[r2SCAN+rVV10] α-Gd2S3: magnetic moment = 0.00 μB/atom
[r2SCAN+rVV10] ITl (I4/m): magnetic moment = 0.00 μB/atom
[r2SCAN] F6Li2Pt (P4_2/mnm): magnetic moment = 0.00 μB/atom
[r2SCAN+rVV10] RbMn2AsS (I4mm): magnetic moment = 0.00 μB/atom
[r2SCAN+rVV10] AuNO3 (I-42m): magnetic moment = 0.00 μB/atom
[PBE] Cr3Se2Te2 (C2/m): magnetic moment = 0.00 μB/atom
[r2SCAN] antifluorite Be2Si: magnetic moment = 0.00 μB/atom
[r2SCAN] F3LiV (R3c): magnetic moment = 0.60 μB/atom
[PBE] Co2CsS2 (I4/mmm): magnetic moment = 0.36 μB/atom
[r2SCAN+rVV10] AgAl2Cl7 (Cc): magnetic moment = 0.00 μB/atom
[r2SCAN] GdPaPt2 (P2_1/m): magnetic moment = 0.00 μB/atom
[r2SCAN] Li3Ni4O7 (R3): magnetic moment = 0.07 μB/atom